First-principles data

Calculations on Be on Al's site next to Li on Al's site in wurtzite AlN (P63mc) (charge -1, spin 1, about C1 symmetry, nucleus: Al with 4 N at 1.87 to 1.91 Å, 4.64 Å from the atom with the most spin) with DD-PBE0 on HSE06 geometries (remark: the isotropic part lacks core polarization) yield an isotropic component of the aluminum-27 hyperfine interaction of -13.2 MHz and an axial part b of the aluminum-27 hyperfine interaction (A∥ = A_iso + 2b) of 0.51 MHz.
Calculations on Cu on Hf's site in HfSiO4 (I41/amd) (in the growth that favours it most, with chemical potentials relative to the elements of -0.47 eV for Cu and -9.45 eV for Hf) with r²SCAN with HSE06 band edges (remark: not checked against measurements) yield a defect formation energy of the +1 charge state for EF at the valence band edge of 4.25 eV, a defect formation energy of the -1 charge state for EF at the valence band edge of 6.06 eV, a defect formation energy of the -2 charge state for EF at the valence band edge of 8.19 eV and an energy of defect formation with the Fermi level at the gap centre of 0.95 eV.
Calculations on the band of the rock of NH2 bonded to Si (mixed with the Si-N stretch of NH2 bonded to Si; the higher in wavenumber of 2 such; 4 modes per cell) at the reacting site after the step N-H* + MoF6 → N-MoF5* + HF on NH2/NH-terminated β-Si3N4(0001) (6.0 NH2 nm⁻², 6.0 NH nm⁻²) (cell covering 1.5 square nanometres) with r²SCAN+rVV10 (remark: other bonds also changed, which the equation doesn't show; the product may have lower forms) yield a fraction of the band's vibrational character from the assigned motion of 66 %.
Calculations on an N atom (in C2H6N; bonded to 2 C, and to Si of the surface) of reacted Sn(NMe2)4 (split into C6H18FN3Sn (with F from the slab, with no bond to the surface) and C2H6N (on Si)) on F-terminated Si(100)-(2×1) (one F per dimer atom) (0.85 nm⁻² coverage) with HSE06 ΔSCF on r²SCAN+rVV10 geometries (remark: not checked against measurements; other products may be lower) yield a N 1s binding energy shift with respect to N bound to 2 C and one Sn in gas-phase TDMASn of 0.63 eV.